r2SCAN gives the (100) surface of MgY2S3 (space group I4/mmm) (7.6 Å film) a ⟨d<sub>NN</sub>⟩ of 2.615 Å, a vertical distance between the film's topmost and bottommost nuclei of 5.939 Å and a min. internuclear distance of 2.491 Å.
r2SCAN gives a LaZrAs(001) slab (space group P4/nmm) (8.2-Å-thick slab) a ⟨d<sub>NN</sub>⟩ of 2.970 Å, a vertical distance between the film's topmost and bottommost nuclei of 5.795 Å and a min. internuclear distance of 2.884 Å.
r2SCAN gives the (001) surface of ScAu4 (space group I4/m) (6.0 Å film) a ⟨d<sub>NN</sub>⟩ of 2.849 Å, a vertical distance between the film's topmost and bottommost nuclei of 4.035 Å and a min. internuclear distance of 2.811 Å.
r2SCAN gives an In<sub>5</sub>NAs<sub>3</sub>Sb(11-20) slab (space group R3m) (6.3-Å-thick slab) a ⟨d<sub>NN</sub>⟩ of 2.502 Å, a vertical distance between the film's topmost and bottommost nuclei of 5.303 Å and a min. internuclear distance of 2.084 Å.
r2SCAN gives the (11-20) surface of CoAg2Al2 (space group R3m) (8.4 Å film) a ⟨d<sub>NN</sub>⟩ of 2.585 Å, a vertical distance between the film's topmost and bottommost nuclei of 7.390 Å and a min. internuclear distance of 2.333 Å.
HSE06 predicts that a Cs<sub>2</sub>MgSnTe<sub>4</sub>(100) slab (space group I-42m) (13.6-Å-thick slab) has a ⟨d<sub>NN</sub>⟩ of 3.021 Å, a vertical distance between the film's topmost and bottommost nuclei of 12.21 Å and a min. internuclear distance of 2.751 Å.
r2SCAN predicts that a Pt<sub>3</sub>Pd<sub>2</sub>Zn<sub>4</sub>(0001) slab (space group P-3m1) (8.0-Å-thick slab) has a ⟨d<sub>NN</sub>⟩ of 2.507 Å, a vertical distance between the film's topmost and bottommost nuclei of 6.469 Å and a min. internuclear distance of 2.447 Å.
r2SCAN predicts that a SnHgS<sub>2</sub>(110) slab (space group P-1) (9.2-Å-thick slab) has a ⟨d<sub>NN</sub>⟩ of 2.506 Å, a vertical distance between the film's topmost and bottommost nuclei of 8.842 Å and a min. internuclear distance of 2.434 Å.